We ran LDA on perovskite BaTiO3 with 2 Al for Ti and 1 O vacancy in 8 formula units (lowest arrangement found, stress-free, space group P4mm, pseudocubic axes a ≤ b ≤ c) (remark: the same calculation in r2SCAN+rVV10 missed its lab check; the cell is polar, so this may be a frozen ferroelectric's response) and found that its soft-mode frequency (E ∥ a) is 135 cm⁻¹, its soft-mode frequency (E ∥ b) is 135 cm⁻¹, its c-axis soft-mode frequency is 177 cm⁻¹, its fraction of the a-axis ionic permittivity due to the soft mode is 0.67, its fractional soft-mode contribution to ε_ion along b is 0.67 and its relative contribution of the soft mode to the lattice dielectric constant along c is 0.30.